Simulation summary

r²SCAN run on titanium trialuminide (I4/mmm), Y diffusing by the vacancy mechanism, on Al's site, paired with a vacancy of Al (remark: not checked against measurements; activation energies built on it missed their lab check) finished: in-plane migration barrier, (001) plane = 1.68 eV, upper-bound activation energy for migration in three dimensions = 2.37 eV, energy of the highest solute–vacancy exchange transition state above the lowest-energy solute–vacancy pair = 1.68 eV
PBEsol ΔSCF on r²SCAN+rVV10 geometries run on bare hexagonal La2O3(0001), Cl atom (bonded to 2 La of the surface; accepting an H bond from O) of reacted HCl (split into Cl (on La) and H (on O)), coverage 0.83 per nm² (remark: its lab check passed, but had no case like this; other products may be lower; a little less sure, as it converged slowly) finished: EB(Cl 2p3/2) (adsorbate-free surface E_vac = 0, calibrated to one experimental line) = 202.57 eV
RPBE//r²SCAN+rVV10 run on fluorinated MgO(111), with 13.1 F per nm², reaction MgCl* + F* + SiCl4(g) → MgCl2* + SiFCl3(g) at a top Mg atom (originally bonded to 3 O and 3 F), 1.22 nm² cell (remark: not checked against measurements; a state may be metastable) finished: energy change on ligand uptake = 0.60 eV
LAK on r²SCAN geometries run on amorphous In-Ga-Zn-O (In:Ga:Zn = 3:1:2), O atom (bonded to 3 In and 1 Zn; 3.81 Å from the defect) at interstitial H (charge -1; as a hydroxyl; nearest metals Ga at 2.3 Å, Zn at 2.5 Å, In at 2.6 Å, In at 2.8 Å and Zn at 2.8 Å) (remark: such values missed their lab check; a learned potential made the glass; it may ionize in a larger cell; metals trap two of the electrons, and in HSE06 such forms are almost never as stable as charge +1) finished: nuclear quadrupole coupling constant C_Q of ¹⁷O = -1.90 MHz
RPBE at r²SCAN's lattice run on wurtzite AlN (P63mc), Ca on Al's site next to interstitial H, charge +1, C1 symmetry, local vibrational mode: the 3rd highest of 3, a bend or wag of H across its bond to N finished: harmonic vibrational frequency = 993 cm-1
r²SCAN run on hexagonal gallium nitride, B(Ga)–V(N) complex, charge +3, Cs symmetry, local vibrational mode: the 9th highest of 9, in a phonon gap (remark: its lab check passed, but had no case like this) finished: ¹¹B→¹⁰B isotope shift of the harmonic frequency for the defect's B atom = 3.7 cm-1
rev-vdW-DF2 run on 6-atom cluster of zinc on an α-cristobalite SiO2(101) slab terminated with 4.9 single silanols nm⁻², lowest form found, unreacted with the surface (remark: the same calculation in r2SCAN+rVV10 missed its lab check; a larger cell may hold a lower, longer shape) finished: detachment energy of one atom to an isolated adatom = 0.23 eV
RPBE on r²SCAN geometries run on ScAl (Pm-3m), Pt diffusing by the vacancy mechanism, on Sc's site, paired with a vacancy of Sc (remark: not checked against measurements; the whole cell distorts, so it may depend on the cell's size; an upper bound; activation energies built on it missed their lab check) finished: migration barrier in all three dimensions = 0.98 eV, energy of the highest solute–vacancy exchange transition state above the lowest-energy solute–vacancy pair = 0.88 eV
r²SCAN run on amorphous In-Ga-Zn-O (In:Ga:Zn = 1:3:2), O atom (bonded to 2 Ga and 2 Zn; 3.08 Å from the defect) at interstitial H (charge +1; as a hydroxyl; nearest metals Ga at 2.3 Å, Zn at 2.4 Å, Zn at 2.5 Å, Zn at 2.7 Å and Ga at 2.9 Å) (remark: such values missed their lab check; a learned potential made the glass; includes a lasting rearrangement of the glass) finished: nuclear quadrupole coupling constant C_Q of ¹⁷O = -3.00 MHz, asymmetry parameter of the nuclear quadrupole interaction = 0.79
r²SCAN run on heavily doped AlAs (F-43m) with 3.12% substitution of As by Si ([Si] = 6.8×10²⁰ cm⁻³), periodic array of neutral dopants, at the undoped r2SCAN lattice, no spin-orbit coupling (remark: not checked against measurements) finished: Fermi velocity relative to that of the undoped band, corrected for supercell zone folding = 1, Fermi-surface spectral weight of the unfolded band = 70 %, silicon admixture in the band at the Fermi energy = 12 %, pre-doping band weight on the replaced atom at EF = 2.6 %
r²SCAN run on monoclinic hafnium oxide, Nb(Hf)–Si(Hf) complex, net spin 1 μB at charge -2 and 2 μB at charge -3 (remark: may be a broken-symmetry spin state; the pair isn't bound at some charges; from an extrapolated curve; such values missed their lab check) finished: reorganisation energy λ for q = -3, starting at the q = -2 equilibrium geometry = 0.83 eV, Huang-Rhys parameter for charge state -3, from the relaxed geometry of charge state -2 = 17
HISS run on monoclinic zirconia, Se(O), on the O site with 3 Zr neighbours at a mean 2.09 Å, net spin 0 μB at charge +2 and 1 μB at charge +1, in a metastable form at charge +2 (remark: it has rearranged away from the named sites; one charge is never the lowest (negative U); such values missed their lab check) finished: reorganisation energy λ for q = +2, starting at the q = +1 equilibrium geometry = 2.22 eV, Huang-Rhys parameter for charge state +2, from the relaxed geometry of charge state +1 = 53, effective harmonic phonon energy of the q = +2 potential energy curve in the +2/+1 configuration coordinate diagram = 39 meV, reorganisation energy λ for q = +1, starting at the q = +2 equilibrium geometry = 2.07 eV, Huang-Rhys parameter for charge state +1, from the relaxed geometry of charge state +2 = 78, effective harmonic phonon energy of the q = +1 potential energy curve in the +2/+1 configuration coordinate diagram = 24 meV
r²SCAN run on HfZrO4 (Pc), C on O's site next to Ga on Hf's site, polar orthorhombic phase, Hf and Zr in alternate (001) planes, charge -3, on the O site with 2 Hf at 2.12 to 2.24 Å and 2 Zr at 2.15 to 2.26 Å finished: Bader charge of one O atom 2.3 Å from the defect center = -1.32 e, Bader charge of one O atom 2.4 Å from the defect center = -1.31 e, Bader charge of one O atom 2.5 Å from the defect center = -1.32 e, Bader charge of one O atom 2.6 Å from the defect center = -1.29 e, Bader charge of one Zr atom 2.6 Å from the defect center = 2.48 e, Bader charge of one O atom 2.8 Å from the defect center = -1.33 e
HSE06+D3(BJ) run on an N vacancy near the interface of h-BN on monolayer WSe2, 5.1 Å into the h-BN from interface 1, at a site bonded to 3 B, Fermi level at the VBM of monolayer WSe2, against N2 molecules (remark: one site in one model; includes a wider rearrangement of the stack; not checked against measurements) finished: formation energy for a defect charge of +1 = 6.57 eV
r²SCAN run on amorphous In-Ga-Zn-O (In:Ga:Zn = 1:4:1), O atom (bonded to 2 Ga and 1 Zn; to 1 In, 2 Ga and 1 Zn without the defect; 2.62 Å from the defect) at interstitial H (charge -1; as a hydroxyl; nearest metals Ga at 2.5 Å, Zn at 2.7 Å, In at 2.7 Å, Ga at 3.0 Å and In at 3.0 Å) (remark: such values missed their lab check; a learned potential made the glass; it may ionize in a larger cell; metals trap two of the electrons, and in HSE06 such forms are almost never as stable as charge +1; includes a lasting rearrangement of the glass) finished: nuclear quadrupole coupling constant C_Q of ¹⁷O = 5.63 MHz, asymmetry parameter of the nuclear quadrupole interaction = 0.74
ωB97M-V//r²SCAN+rVV10 run on WF6 on the As-dimer-terminated GaAs(100)-(2×2) surface with one H on each dimer, coverage 0.78 per nm², intact (remark: not checked against measurements) finished: adsorption energy E_ads (negative = exothermic) = -0.38 eV